Simulation summary

DFT-PBEsol predicts that MgPb₃Se₃Te (R3m) has a static dielectric constant of 25.0.
DFT-r2SCAN gives AcAgOSe (P4/nmm) (+1% biaxial strain in the (110) plane) a static dielectric constant of 20.5.
DFT-r2SCAN gives BaLu2S4 (Fd-3m) a static dielectric constant of 12.7.
DFT-PBEsol gives BaSr5Si2O10 (Fmm2) (-2.4% biaxial strain in the (001) plane) a static dielectric constant of 20.7.
DFT-PBEsol gives ordered Mg₀.₇₅Hg₀.₂₅S₀.₅Se₀.₂₅Te₀.₂₅ (Cm) (remark: doubtful) a static dielectric constant of 10.1.
DFT-PBEsol predicts that AcBr2I (Cmcm) (+2% uniaxial strain along [010]) has a static dielectric constant of 10.2.
DFT-PBEsol gives monoclinic fergusonite LuNbO₄ (+2.4% strain along the [100] axis, no transverse cell relaxation) a static dielectric constant of 22.4. When unstrained LuNbO4 (C2/c) is measured, the static permittivity is 17.4 (ceramic, microwave frequency (GHz)).
DFT-PBEsol gives Cs₂Li₄BiSb (Pmm2) (remark: doubtful) a static dielectric constant of 12.1.